Task: estimate the r²SCAN result for Tl2CdSr [Fm-3m].
Answer: volume per atom 28 Å³/atom

Q: What does r²SCAN+U give for Ca3V2Si3O12 [P-1]?
A: The volume per atom is 11 Å³/atom.